Crystal	Symmetry	Functional	avg. distance from Ta to its 11 NNs [Å]
TaAsP	#8	DFT (PBEsol)	2.790